First-principles data

Task: estimate the HSE06 + spin-orbit coupling result for the InxGa1−xP (x = 0.5)/AlAs heterojunction on In0.5Ga0.5P(001).
Answer: conduction band offset of the second layer with respect to the first layer -0.0355 eV, valence band offset of the first layer with respect to the second layer 0.0843 eV, calculated band gap of the first layer 1.94 eV and calculated band gap of the second layer 1.98 eV

Task: estimate the r2SCAN+rVV10 result for NbN (100) (Fm-3m) grown on GdGaO3 (001) (Pnma).
Answer: shortest distance across the interface 2.08 angstrom and interface dipole barrier -0.293 eV

Q: What does r2SCAN+rVV10 give for P-4m2 Ga2AsP(100) [zincblende (110)] on R-3m SrUO4(11-20)?
A: The interfacial work of separation is 1.29 J/m2 and the shortest distance across the interface is 1.89 angstrom.

Q: What does r2SCAN+rVV10 give for Ni(001) on WO3(001) (monoclinic tungsten trioxide structure)?
A: The interfacial spacing d is 1.46 angstrom.

Q: What does r2SCAN+rVV10 give for P-4m2 CdZnTe2(112) [zincblende (110)] on C2/m SrBi2O4(100)?
A: The interfacial work of separation is 0.317 J/m2, the shortest distance across the interface is 2.32 angstrom and the interface dipole barrier is 1.32 eV.

Task: estimate the r2SCAN+rVV10 result for Ag (100) (Fm-3m) grown on CaS (100) (Fm-3m) (remark: this method failed a lab check: work of separation).
Answer: interfacial work of separation 0.775 J/m2

Task: estimate the r2SCAN+rVV10 result for Rh (111) deposited on rock salt-type BaO (001) (remark: this method failed a lab check: a work of adhesion's change between two substrates).
Answer: interfacial work of separation 1.10 J/m2, work of adhesion (limited to the metal's work of cohesion) 1.10 J/m2 and contact angle (CA) 126 deg

Task: estimate the r2SCAN+rVV10 with HSE06 band edges result for the IrP3 (110) (Im-3)/Sb2S3 (100) (Pnma) heterojunction.
Answer: valence band offset of the film with respect to the substrate 1.27 eV and conduction band offset of the film with respect to the substrate 0.176 eV

Q: What does r2SCAN+rVV10 give for Al (100) (Fm-3m) grown on FeGa3 (001) (P42/mnm)?
A: The shortest distance across the interface is 2.41 angstrom and the interface dipole barrier is -0.0410 eV.

Q: What does r2SCAN+rVV10 give for V (100) (Im-3m) grown on VTc (100) (Pm-3m), fit 2?
A: The interfacial work of separation is 7.48 J/m2, the shortest distance across the interface is 2.59 angstrom and the Φ(film) − Φ(substrate) is -0.183 eV.

Q: What does r2SCAN+rVV10 give for MgAl2C2 (10-11) (P-3m1) grown on AlAs (110) (F-43m)?
A: The interfacial work of separation is 0.746 J/m2, the shortest distance across the interface is 2.05 angstrom and the interface dipole barrier is -1.41 eV.

Task: estimate the r2SCAN+rVV10 result for ML GeS/Ag (111).
Answer: energy per unit area to separate the interface into unrelaxed slabs 0.811 J/m2, height of the monolayer above the substrate surface 2.62 angstrom, contact work function 4.50 eV and vacuum-level shift ΔE_vac upon sheet adsorption -0.254 eV

Q: What does r2SCAN+rVV10 give for NiSi (001) (Pnma) grown on GeO2 (10-10) (P3121)?
A: The shortest distance across the interface is 1.63 angstrom.

Q: What does r2SCAN with HSE06 band edges give for a film of Ti on a-Al2O3 (remark: a learned potential made the glass; doubtful)?
A: The hole Schottky barrier is 4.62 eV.

Task: estimate the HSE06 + spin-orbit coupling result for the InP1−xSbx (x = 0.8125)/Zn0.0625Cd0.5625Mg0.375Te heterojunction on MgTe(110) (remark: a layer has next to no gap).
Answer: valence band offset of the first layer with respect to the second layer 0.869 eV, calculated band gap of the first layer 0.0267 eV and calculated band gap of the second layer 1.87 eV

Task: estimate the r2SCAN+rVV10 result for LiO (10-10) (P63/mmc) grown on Cu2CdGeS4 (010) (Pmn21).
Answer: interfacial work of separation 0.224 J/m2, shortest distance across the interface 2.46 angstrom and interface dipole barrier -0.278 eV

Q: What does r2SCAN+rVV10 with HSE06 band edges give for Fm-3m Cu(100) on Pm-3m KNiF3(100) (remark: this method failed a lab check: a barrier's change between two metals on one substrate)?
A: The electron Schottky barrier is 2.77 eV and the hole Schottky barrier is 3.48 eV.

Q: What does r2SCAN+rVV10 give for Al (100) (Fm-3m) grown on NaAlF4 (010) (Cmcm) (remark: this method failed a lab check: work of separation)?
A: The interfacial work of separation is 0.223 J/m2.

Q: What does DFT (r2SCAN) give for Fe5Ni4 (space group I4/mmm)?
A: The magnetic moment per atom is 1.89 μ_B/atom.

Task: estimate the r2SCAN+rVV10 result for the NiSe bilayer (remark: this method failed a lab check: work of separation).
Answer: work of adhesion 0.477 J/m2

Q: What does r2SCAN+rVV10 with HSE06 band edges give for the MgTe (10-10) (P63mc)/Mg2Si (111) (Fm-3m) heterojunction?
A: The valence band offset of the film with respect to the substrate is -1.56 eV and the conduction band offset of the film with respect to the substrate is 1.01 eV.

Q: What does DFT (r2SCAN) give for Y3InN (space group Pm-3m)?
A: The mean atomic volume is 22.2 Å3/atom.

Q: What does r2SCAN+rVV10 give for Nb5Se4 (100) (I4/m) grown on HgF2 (111) (Fm-3m) (remark: this method failed a lab check: work of separation)?
A: The interfacial work of separation is 1.70 J/m2.

Task: estimate the r2SCAN+rVV10 result for TiAl3 (001) (I4/mmm) grown on Gd3GaO6 (110) (Cmc21).
Answer: shortest distance across the interface 1.80 angstrom and interface dipole barrier 1.75 eV

Task: estimate the r2SCAN+rVV10 result for Sr2PdO3 (001) (Immm) grown on CdZnTe2 (100) (P-4m2) [zincblende (110)].
Answer: interfacial work of separation 0.409 J/m2, shortest distance across the interface 2.27 angstrom and interface dipole barrier -1.99 eV

Task: estimate the r2SCAN+rVV10 result for MoN (10-10) (P63mc) grown on BaSrTi2O6 (110) (I4mm) [perovskite (100)] (remark: this method failed a lab check: work of separation).
Answer: interfacial work of separation 2.20 J/m2

Task: estimate the r2SCAN+rVV10 with HSE06 band edges result for the AlN (11-20) (P63mc)/Cs2TeCl6 (100) (Fm-3m) heterojunction.
Answer: valence band offset of the film with respect to the substrate 0.814 eV and conduction band offset of the film with respect to the substrate 3.27 eV

Task: estimate the r2SCAN+rVV10 with HSE06 band edges result for a TiN (100) (Fm-3m) contact to TbNiSb (100) (F-43m) (remark: this method failed a lab check: a barrier's change between two metals on one substrate; 4f levels left out).
Answer: electron Schottky barrier 0.164 eV and hole Schottky barrier 0.283 eV

Task: estimate the r2SCAN+rVV10 result for MgSe (100) (Fm-3m) grown on PbTiO3 (100) (Pm-3m).
Answer: interfacial work of separation 0.945 J/m2, shortest distance across the interface 2.24 angstrom and interface dipole barrier 0.585 eV

Q: What does r2SCAN with hybrid band edges give for amorphous Nb0.8Ca0.2O2.2 on GaN (remark: a learned potential made the glass; this method failed a lab check: barrier for electrons)?
A: The conduction band offset of the insulator with respect to the semiconductor is 1.10 eV.

Task: estimate the r2SCAN+rVV10 with HSE06 band edges result for P21/m Bi2In4S9(001) on F-43m AlAs(110).
Answer: valence band offset of the film with respect to the substrate -0.741 eV and conduction band offset of the film with respect to the substrate -0.416 eV

Q: What does DFT (r2SCAN) give for Ra3Lu4O9 (space group R-3m)?
A: The E_f is -3.42 eV/atom.